formula & space group & system & method & computed largest gap near E$_F$ [eV] & computed HOMO-LUMO energy gap ΔE$_{HL}$ [eV] \\
\hline
Hf$_2$TiGeO$_8$ & P2/m & neutral oxygen monovacancy (V$_{O}$) (next to 2 Hf and 1 Ti), 24-atom simulation cell & PBEsol+U & 1.525 & 0.305 \\
yttrium indium selenide (YInSe$_3$) & R$\bar{3}$ & neutral indium self-interstitial (In$_{i}$), 30-atom simulation cell & TASK & 1.096 & 0.000 \\